r2SCAN predicts that the (10-10) face of CaO (burnt lime) (P63/mmc, no. 194) has an IP of 2.89 eV.